First-principles data

Sn3PbO8 (Pm) (+2% biaxial strain in the (001) plane) was studied in revTPSS, where its absorption edge at α = 10 μm⁻¹ equals 2.121 eV, its reflectance at 589 nm equals 20.43 %, its index of refraction at 589 nm equals 2.552, its k (589 nm) equals 0.460, its index of refraction at 193 nm equals 2.095 and its k (193 nm) equals 0.528. Within GW (G0W0 from PBE), HfSn₄S₄Se₆ (P3m1, no. 156) is found to have an absorption edge at α = 10 μm⁻¹ of 2.418 eV, a reflectance at 589 nm of 29.80 %, an index of refraction at 589 nm of 3.397, a k (589 nm) of 0.152, an index of refraction at 193 nm of 2.555 and a k (193 nm) of 2.398. Within Hartree-Fock, Na₃Ag₃Sb₂ (sodium silver antimonide) (R-3m, no. 166) is found to have an absorption edge at α = 10 μm⁻¹ of 5.827 eV, a reflectance at 589 nm of 17.23 %, an index of refraction at 589 nm of 2.420, a k (589 nm) of 0.000, an index of refraction at 193 nm of 4.173 and a k (193 nm) of 0.898. Within GGA-PBEsol, Ga₄AlP₂As₃ (Imm2, no. 44) ((010) in-plane biaxial strain of +1.2%) is found to have an absorption edge at α = 10 μm⁻¹ of 2.046 eV, a reflectance at 589 nm of 38.58 %, an index of refraction at 589 nm of 4.210, an index of refraction at 193 nm of 1.105 and a k (193 nm) of 2.598. Within GGA-PBEsol, Sn₃P₄ (tin phosphide) (P-43m, no. 215) ((111) in-plane biaxial strain of -0.8%) is found to have an absorption edge at α = 10 μm⁻¹ of 1.428 eV, a reflectance at 589 nm of 50.23 %, an index of refraction at 589 nm of 4.959, a k (589 nm) of 2.084, an index of refraction at 193 nm of 0.962 and a k (193 nm) of 2.502. Y5AgSe8 (I-4) was studied in N12, where its absorption edge at α = 10 μm⁻¹ equals 2.053 eV, its reflectance at 589 nm equals 39.55 %, its index of refraction at 589 nm equals 4.314, its k (589 nm) equals 0.554, its index of refraction at 193 nm equals 1.710 and its k (193 nm) equals 2.229. Within r²SCAN, Mg₄ZnS₅ (magnesium zinc sulfide) (R-3m, no. 166) (using the Mg₄ZnSe₅ cell parameters) is found to have an absorption edge at α = 10 μm⁻¹ of 3.545 eV, a reflectance at 589 nm of 18.99 %, an index of refraction at 589 nm of 2.545, a k (589 nm) of 0.000, an index of refraction at 193 nm of 1.997 and a k (193 nm) of 2.106. Within r2SCAN+D3(BJ), PtN₂O₂ (R-3m, no. 166) (uniaxial ε_[1-100] = +2.4%, ε_⊥ = 0) is found to have an absorption edge at α = 10 μm⁻¹ of 2.446 eV, a reflectance at 589 nm of 21.84 %, an index of refraction at 589 nm of 2.755, a k (589 nm) of 0.002, an index of refraction at 193 nm of 1.453 and a k (193 nm) of 1.077. CS₁₄ (R-3m, no. 166) was studied in DD-r2SCANH, where its absorption edge at α = 10 μm⁻¹ equals 4.814 eV, its reflectance at 589 nm equals 13.12 %, its index of refraction at 589 nm equals 2.136, its k (589 nm) equals 0.000, its index of refraction at 193 nm equals 2.202 and its k (193 nm) equals 1.255. Within HSE06+D3(BJ), Sb4S2Se3Te (Pm) (on the lattice of In4S2Se3Te) is found to have an absorption edge at α = 10 μm⁻¹ of 1.254 eV, a reflectance at 589 nm of 60.90 %, an index of refraction at 589 nm of 6.203, a k (589 nm) of 3.403, an index of refraction at 193 nm of 0.941 and a k (193 nm) of 1.668. SrMgO₄ (strontium magnesium oxide) (C2, no. 5) ((100) in-plane biaxial strain of +1.5%) was studied in mBJ, where its absorption edge at α = 10 μm⁻¹ equals 6.026 eV, its reflectance at 589 nm equals 5.682 %, its index of refraction at 589 nm equals 1.626, its k (589 nm) equals 0.000, its index of refraction at 193 nm equals 1.864 and its k (193 nm) equals 0.209. LuScCu₂O₂Se₂ (P4mm, no. 99) was studied in RS-DDH, where its absorption edge at α = 10 μm⁻¹ equals 2.658 eV, its reflectance at 589 nm equals 26.97 %, its index of refraction at 589 nm equals 3.161, its k (589 nm) equals 0.035, its index of refraction at 193 nm equals 2.842 and its k (193 nm) equals 1.867. PdGeS (Pca2₁, no. 29) was studied in r²SCAN, where its absorption edge at α = 10 μm⁻¹ equals 1.037 eV, its reflectance at 589 nm equals 54.01 %, its index of refraction at 589 nm equals 5.026, its k (589 nm) equals 2.720, its index of refraction at 193 nm equals 1.435 and its k (193 nm) equals 1.790. Within revTPSS, Y₆ScGaN₈ (yttrium scandium gallium nitride) (P2/m, no. 10) is found to have an absorption edge at α = 10 μm⁻¹ of 1.342 eV, a reflectance at 589 nm of 30.02 %, an index of refraction at 589 nm of 3.100, a k (589 nm) of 0.954, an index of refraction at 193 nm of 2.459 and a k (193 nm) of 1.489. RbVBr₆ (rubidium vanadium bromide) (F-43m, no. 216) was studied in HSEsol, where its absorption edge at α = 10 μm⁻¹ equals 1.732 eV, its reflectance at 589 nm equals 45.52 %, its index of refraction at 589 nm equals 2.314, its k (589 nm) equals 2.451, its index of refraction at 193 nm equals 0.911 and its k (193 nm) equals 0.851. BaAs₃ (barium arsenide) (P2₁/c, no. 14) (using the BaP₃ cell parameters) was studied in rMS-RPBEl, where its absorption edge at α = 10 μm⁻¹ equals 1.489 eV, its reflectance at 589 nm equals 42.77 %, its index of refraction at 589 nm equals 4.157, its k (589 nm) equals 1.569, its index of refraction at 193 nm equals 1.568 and its k (193 nm) equals 2.501. Within TASK, Zn₃Al₂S₅Se (R3, no. 146) ((0001) in-plane biaxial strain of +3%) is found to have an absorption edge at α = 10 μm⁻¹ of 4.821 eV, a reflectance at 589 nm of 13.29 %, an index of refraction at 589 nm of 2.147, a k (589 nm) of 0.000, an index of refraction at 193 nm of 2.800 and a k (193 nm) of 1.178. Within GGA-PBEsol, InS (P41212) is found to have an absorption edge at α = 10 μm⁻¹ of 2.191 eV, a reflectance at 589 nm of 31.13 %, an index of refraction at 589 nm of 3.502, a k (589 nm) of 0.271, an index of refraction at 193 nm of 1.301 and a k (193 nm) of 1.609. Within HSE, beta-NaFeO2-type MgSiN₂ (at 4 GPa) is found to have an absorption edge at α = 10 μm⁻¹ of 6.906 eV, a reflectance at 589 nm of 10.41 %, an index of refraction at 589 nm of 1.952, a k (589 nm) of 0.000, an index of refraction at 193 nm of 2.473 and a k (193 nm) of 0.032. Ge (P4₃2₁2, no. 96) ((100) in-plane biaxial strain of +3%, no out-of-plane cell relaxation) was studied in revPBE0, where its absorption edge at α = 10 μm⁻¹ equals 1.787 eV, its reflectance at 589 nm equals 51.95 %, its index of refraction at 589 nm equals 6.062, its k (589 nm) equals 0.774, its index of refraction at 193 nm equals 1.046 and its k (193 nm) equals 2.906. In the lab, unstrained Ge (diamond, Fd-3m) shows a refractive index of 4 (298 K). Al2B6N5P3 (P3m1) (+2% uniaxial strain along [1-100], other dimensions held) was studied in TM, where its absorption edge at α = 10 μm⁻¹ equals 3.373 eV, its reflectance at 589 nm equals 23.28 %, its index of refraction at 589 nm equals 2.864, its k (589 nm) equals 0.030, its index of refraction at 193 nm equals 3.085 and its k (193 nm) equals 1.590. SnS2O8 (C2/m) was studied in r2SCAN+rVV10, where its absorption edge at α = 10 μm⁻¹ equals 4.902 eV, its reflectance at 589 nm equals 7.226 %, its index of refraction at 589 nm equals 1.735, its k (589 nm) equals 0.000, its index of refraction at 193 nm equals 1.850 and its k (193 nm) equals 0.247. Within r²SCAN, Ta2VO6 (P42/mnm) (+1% biaxial strain in the (001) plane) (remark: not the ground state) is found to have an absorption edge at α = 10 μm⁻¹ of 1.180 eV, a reflectance at 589 nm of 14.60 %, an index of refraction at 589 nm of 1.839, a k (589 nm) of 0.744, an index of refraction at 193 nm of 2.188 and a k (193 nm) of 1.245. Within r2SCANh, YbI₂ (ytterbium iodide) (Pnnm, no. 58) (shear strain of +1.8% between the [001] and [100] directions) is found to have an absorption edge at α = 10 μm⁻¹ of 5.619 eV, a reflectance at 589 nm of 10.60 %, an index of refraction at 589 nm of 1.966, a k (589 nm) of 0.000, an index of refraction at 193 nm of 2.696 and a k (193 nm) of 1.070.